First-principles data

r2SCAN ΔSCF on r2SCAN+rVV10 geometries predicts that an Al atom (in AlCl2; bonded to 2 Cl, and to 3 O of the surface) of the adsorbed product of the step O-H* + AlCl3 → O-AlCl2* + HCl on α-Al2O3 (0001) (hydroxylated, bridging OH: 15.3 nm⁻²) (θ = 0.73 nm⁻²) (remark: not checked against measurements; the product may have lower forms) has an Al 2p3/2 core-level shift with respect to Al bound to 3 Cl atoms in gaseous AlCl3 of -3.96 eV, an initial-state component of the Al 2p3/2 binding energy shift with respect to Al coordinated by 3 Cl atoms in gaseous AlCl3 of -2.99 eV and a final-state term of ΔBE(Al 2p3/2) vs. gas-phase AlCl3 (reference Al bonded to 3 Cl) of -0.97 eV.